Computed values

- TaPd2 (Immm): r2SCAN unscreened free-electron (Drude) plasma energy 5.55 eV, unscreened plasma energy (minimum over polarisation directions) 3.81 eV, lowest plasmon energy ħω_pl 10.47 eV, fraction of incident sunlight absorbed by an opaque specimen 44 %, luminous transmittance of a 10 nm thick film 22 %, spectral width of the hyperbolic regime 0.00 eV
- RbK3Te2O6 (P321): r2SCAN average electron effective mass 1.20 m_e